Calculated properties

According to HSE06, a substitutional Cu impurity at the Sb site in rhombohedral Sb2Te3 has a shortest Cu–Te separation, defect charge -2 of 2.54 angstrom and a magnitude of the Cu displacement from its lattice site for defect charge -2 of 1.13 angstrom.

At the DD-RSH-CAM level, a substitutional Cu impurity at the Cd site in zincblende CdTe (space group F-43m, no. 216) shows a shortest Cu–Te separation, defect charge 0 of 2.68 angstrom, a magnitude of the Cu displacement from its lattice site for defect charge 0 of 0.03 angstrom, a shortest Cu–Te separation, defect charge -1 of 2.63 angstrom and a magnitude of the Cu displacement from its lattice site for defect charge -1 of 0.03 angstrom.

According to DD-RSH-CAM, a substitutional Cu impurity at the Bi site in rhombohedral Bi2Te3 (space group R-3m, no. 166) has a shortest Cu–Te separation, defect charge -2 of 2.60 angstrom and a magnitude of the Cu displacement from its lattice site for defect charge -2 of 1.22 angstrom.

According to DD-RSH-CAM, Cu in an interstitial position in zincblende TeZn has a shortest Cu–Te separation, defect charge +1 of 2.60 angstrom.